Calculated properties

* bare Ru(0001), tetrakis(dimethylamido)hafnium adsorbed on a full inhibitor layer of pivalic acid (bound by tBuCOOH → C5H9O2* + ½ H2; 3.8 per nm²), less one molecule per cell,, 1.57 nm² cell, gas at 10 Pa: transition-state theory on optB88-vdW//r²SCAN+rVV10 (remark: not checked against measurements; with estimated vibrations) log10 of the equilibrium fractional coverage by the intact molecule, ignoring reactions (250 °C) -3.9
* orthorhombic InLu2Ni2 [Cmmm, no. 65], r2SCAN-relaxed structure, c < a < b: r²SCAN + spin-orbit coupling + Boltzmann transport with a constant mean free path (remark: the same calculation in r2SCAN missed its lab check; a component's sign depends on the scattering that is assumed; so anisotropic that a polycrystal's value can lie far from the mean) ordinary weak-field Hall coefficient at 295 K (negative if electron-like) (field along a) -4.01 ×10⁻¹⁰ m³/C, ordinary weak-field Hall coefficient at 295 K (negative if electron-like) (field along b) 0.392 ×10⁻¹⁰ m³/C, ordinary weak-field Hall coefficient at 295 K (negative if electron-like) (field along c) 0.112 ×10⁻¹⁰ m³/C, ordinary weak-field Hall coefficient at 295 K (negative if electron-like) (averaged over directions) -1.17 ×10⁻¹⁰ m³/C
* amorphous InGaZnO4 of low density (5.24 g/cm³), O atom (bonded to 1 Ga and 2 Zn; 3.46 Å from the defect) at interstitial H (charge +1; as a hydroxyl; nearest metals Ga at 2.4 Å, Zn at 2.5 Å, Ga at 2.7 Å, Ga at 3.4 Å and Zn at 3.5 Å): r²SCAN (remark: not checked against measurements; a learned potential made the glass; without the cell's charged background, about 0.2 eV higher per unit of positive charge; with the core hole its sign may differ) initial-state O 1s binding-energy shift (relative to its element's mean in the defect-free film) -0.01 eV, initial-state O 1s binding-energy shift (relative to the same atom without the defect) 0.00 eV
* gaseous Hf(NEtMe)4, name: tetrakis(ethylmethylamido)hafnium (TEMAH): ωB97M-V//ωB97X-D3(BJ) (remark: not checked against measurements; more diffuse functions might bind the anion more; the ion is at best metastable) adiabatic electron affinity -0.73 eV, anion vertical detachment energy 0.20 eV
* pristine TiN(100), surface Ti atom (bonded to 5 N, and to O of the adsorbate; level with the adsorbate-free surface's top heavy atom; one of 2 alike) beside reacted HCOOH (split into CHO2 (on Ti) and H (on N)), adsorption density 0.86 nm⁻²: RPBE ΔSCF on r²SCAN+rVV10 geometries (remark: its lab check passed, but had no case like this; other products may be lower) core-level Ti 2p3/2 binding-energy shift (relative to the substrate's own line) 0.21 eV
* bare (110) face of tungsten, reaction [C4H3N]H* + Hf(NMe2)4 → [C4H3N]Hf(NMe2)3* + HNMe2 (Hf(NMe2)4 = tetrakis(dimethylamido)hafnium) at a full inhibitor layer of pyrrole (bound by pyrrole → C4H4N* + ½ H2; 4.7 per nm²), surface cell area 1.48 nm²: r²SCAN+rVV10 (remark: not checked against measurements; an unconfirmed saddle) transition-state energy (relative to the separated reactants) 0.13 eV, activation barrier (from the adsorbed state) 1.24 eV
* alpha-Al2O3, point defect As_Al, charge +1, spin 1/2, about C3 symmetry, nucleus: As with 6 O at 1.93 to 2.00 Å, part of the defect and with the most spin: r²SCAN on HSE06 geometries (remark: this charge is never the stable one; the isotropic part lacks core polarization; in a test radical the isotropic part was over 25% off the all-electron value) isotropic ⁷⁵As hyperfine coupling a 8022 MHz, axial ⁷⁵As hyperfine coupling b (A∥ = a + 2b) 3.35 MHz
* non-crystalline SiBCN with 8 atom % H (represented by Si28B24N54C8H10), reaction Si-C + H2O → Si-OH + H-C of one molecule with one Si-C bond, in the activated complex, from one site chosen for its low-lying saddle point, scissile bond 1.93 Å, target Si with a first shell of 3 N and 1 C, leaving C with 2 B and 2 Si at 95°, 112° and 129° to the scissile bond: r²SCAN+rVV10 (remark: the glass is a bond-switching model; other bonds change too; a higher saddle may lie on the way) imaginary wavenumber with the rest of the glass held still 56 cm-1, distance from the attacked Si to the leaving C 2.91 Å, distance from the attacked Si to the molecule's O 1.67 Å, distance from the molecule's O to the transferred H 0.99 Å, distance from the leaving C to the transferred H 2.05 Å
* wurtzite Al0.67Sc0.33N with 4.17% Gd on the cation sublattice, σ = 0, Al30Sc16Gd2N48 SQS (one configuration), homogeneous P reversal, wurtzite → h-BN-like → inverted wurtzite: r²SCAN+rVV10 (remark: 4f levels left out) volume per cation site (at the transition state) 22.57 Å³, c/a ratio (at the transition state) 1.275, theoretical band gap (at the transition state) 1.73 eV
* gaseous V(NMe2)2⁻, quintet, anion of: bis(dimethylamido)vanadium: r²SCAN-D4//ωB97X-D3(BJ) (remark: the triplet is spin-contaminated, so the true gap may differ much; a ground state's spin is unsure) electronic energy of the triplet relative to the quintet 0.16 eV
* V_O in an amorphous-Al2O3 stack between TaN(001) electrodes, interface #2, 8.8 Å from the electrode's outermost atomic layer, in amorphous Al2O3, CN = 3 (Al), 8.0×10¹³/cm²: LAK (remark: one site in one model; includes another atom's leaving its site) charge state at the electrode's Fermi level 0.00 e
* gaseous InH(OEt)⁺, singlet, cation of: ethoxohydridoindium: ωB97X-D3(BJ) In-H distance (center to ligand) 1.642 Å, In-O distance 1.887 Å, H-In-O angle 173 degrees
* gas-phase reaction InCl2(OAc) → InCl2 + OAc: r²SCAN-D4//PBE0-D3(BJ) (remark: not checked against measurements) bond dissociation enthalpy at 298 K 358.3 kJ/mol
* 180° DW on (10-10) in wurtzite-type ZnO, zigzag-type domain wall, IDB* configuration, strained biaxially by +5% transverse to the polar axis: LDA on r²SCAN+rVV10 geometries (remark: not checked against measurements) wall energy 122.8 mJ/m², barrier for the whole wall to move one step 99.5 mJ/m²
* orthorhombic B7WY3 [Cmcm, no. 63], structure optimized with r2SCAN, axes chosen so that b > c > a: PBEsol + Boltzmann transport with a constant mean free path (remark: the same calculation in r2SCAN missed its lab check) ordinary weak-field Hall coefficient at 295 K (negative if electron-like) (field along a) -19.5 ×10⁻¹⁰ m³/C, ordinary weak-field Hall coefficient at 295 K (negative if electron-like) (field along b) -35.9 ×10⁻¹⁰ m³/C, ordinary weak-field Hall coefficient at 295 K (negative if electron-like) (field along c) 0.118 ×10⁻¹⁰ m³/C, ordinary weak-field Hall coefficient at 295 K (negative if electron-like) (averaged over directions) -18.4 ×10⁻¹⁰ m³/C
* gas-phase reaction In(acac)3 + HF → InF(acac)2 + Hacac, acac: acetylacetonato: r²SCAN-D4//PBE0-D3(BJ) (remark: not checked against measurements; the saddle lies below the separated products; the barrier from the reactants' complex may be much higher) activation enthalpy at 298 K (one step, from separated reactants) -2.8 kJ/mol
* α-quartz O2Si [P3_221, no. 154], nearest-neighbor V_Si–H_i pair, charge 0, spin 1/2, about C1 symmetry, nucleus: Si with 4 O at 1.59 to 1.71 Å, 2.46 Å from the atom with the most spin: HSE06 net spin on the atom (in its Voronoi cell) 0.004 electrons, net s spin on the atom (in its PAW sphere) -0.001 electrons, net d spin on the atom (in its PAW sphere) 0.002 electrons
* gas-phase reaction Sn(iPr)4 → Sn(iPr)3 + iPr: PBE0-D3(BJ) Sn-C distance to the leaving ligand in the reactant 2.182 Å, total Wiberg-Mayer bond order to the leaving ligand 0.84, relaxed force constant of the bond that breaks 187 N/m, Bader charge on the leaving ligand in the reactant -0.37 e, electronic dissociation energy to unrelaxed fragments 292 kJ/mol
* dissociative ionization of gaseous GeCl(NH2)3 into Ge(NH2)3 + Cl⁺ + 2 e⁻ by electron impact: PBE0-D3(BJ)//ωB97X-D3(BJ) (remark: not checked against measurements) thermochemical threshold energy at 0 K 17.17 eV
* gaseous Rh(Me-amd)(C2H4)⁺, doublet, cation of: (N,N'-dimethylacetamidinato)(ethylene)rhodium: ωB97X-D3(BJ) Hirshfeld charge on the Rh atom 0.50 e, Hirshfeld charge on the N,N'-dimethylacetamidinato ligand 0.38 e, Hirshfeld charge on the ethylene ligand 0.12 e, Hirshfeld spin population on the Rh atom 0.59, Hirshfeld spin population on the N,N'-dimethylacetamidinato ligand 0.42, Hirshfeld spin population on the ethylene ligand -0.01
* a-SiC:H with 42 at.% H (modeled as Si40C44H60), one CO molecule, diffusion bottleneck in a single cell, its center 1.62 Å from the closest atom of the guest-free glass, closest contact d(O–H) = 2.02 Å: r²SCAN+rVV10 (remark: not checked against measurements; the glass is a bond-switching model; for the intact gas, which may also react with the glass) barrier to permeation (highest point of the easiest path through the glass, relative to the free gas) 0.98 eV, barrier to diffusion (highest point of the easiest path through the glass, relative to the lowest site) 1.07 eV, zero-point correction to the barrier to permeation 0.05 eV
* bare monoclinic HfO2(001), O atom (in OH; bonded to H, and to 2 Hf of the surface) of reacted acetic acid (split into C2H3O (on Hf and O) and OH (on Hf)), coverage 0.95 per nm²: HSE06 ΔSCF on r²SCAN+rVV10 geometries (remark: its lab check passed, but had no case like this; the surface is metastable, as it has a lower form; other products may be lower) core-level O 1s binding energy (from the vacuum level of the adsorbate-free surface, calibrated to one measured line) 537.12 eV, core-level O 1s binding-energy shift (relative to the substrate's own line) 1.08 eV
* bare AlN(10-10), band of the antisymmetric N-C stretch of CH3 bonded to N (mixed with the skeletal bend at Al bonded to four N; one mode per cell) at the reacting site after the step SiMe3(NMe2) → SiMe3* + NMe2*, 0.9 nm² surface cell: PBEsol (remark: not checked against measurements; the product may have lower forms) infrared intensity (per cell, field normal to the surface) 0.1 km/mol
* hexagonal Si3Ti5 [P6_3/mcm, no. 193], random distribution of Si on the Ti sublattice, 10% of Ti sites, equivalent to 6.2 per 100 total lattice sites: r²SCAN on PBEsol geometries rough share of the projected density of states at the Fermi level (on Ti) 96 %, rough share of the projected density of states at the Fermi level (on Si) 4 %